Crystal; Symmetry; Case; Functional; Surface energy γ [J/m2]
ScRhAu2(100) surface; P4/mmm; terminated by half a plane of RhAu, with ScAu beneath; DFT (r2SCAN); 1.78
Ni2SnP; Pnma; (201) surface, ending in Sn over Ni; DFT (r2SCAN); 1.24